Computed values

1. As2 O16 Rb4 U3 (P2_1/m): r2SCAN+rVV10 formation energy -2.61 eV per atom
2. Cu2 S1 Te1 (Pca2_1): r2SCAN net magnetic moment 0.00 μB per atom
3. (40-1) Mg2 Ni7 surface (C2/m): r2SCAN work function 4.13 eV
4. Mg1 P4 Si2 Zn1 (I-4): r2SCAN net magnetic moment 0.00 μB per atom
5. Ba1 I8 Na6 (Fm-3m): r2SCAN+rVV10 formation energy -1.56 eV per atom
6. Al4 Ni1 Zn1 (I4_1/amd): r2SCAN volume 16.0 Å³ per atom
7. (10-16) Co2 Fe7 surface (P-3m1): r2SCAN work function 4.15 eV
8. Ca1 Se2 Sn1 (R-3m): HSE06 calculated band gap 1.44 eV